Calculated properties

crystal & symmetry & system & functional & remark & result \\
\hline
orthorhombic Sc$_{2}$Mn$_{2}$Fe$_{3}$CoC$_{2}$ & Fmmm & - & PET-OMat-S (machine-learned potential) & - & G$_{Hill}$ 77.36 GPa; E$_{VRH}$ 202.8 GPa; ω$_{max}$(Γ) of the simulation cell 627.5 cm⁻¹; enthalpy of mixing ΔH$_{mix}$ from the P4/mmm end members ScMnCo$_{2}$C and ScMnFe$_{2}$C -3.138 meV atom⁻¹; Poisson's ratio from the Hill-averaged bulk and shear moduli 0.311; polycrystalline longitudinal elastic wave velocity v$_{l}$ 6.565 km/s \\
rhombohedral LiLa$_{2}$FeO$_{6}$ & R$\bar{3}$ & neutral Fe antisite on the La site, 40-atom simulation cell & r²SCAN & not the ground state & average displacement of first-nearest-neighbor atoms away from the defect site -0.109 angstrom; greatest distance moved by any host atom 0.499 angstrom \\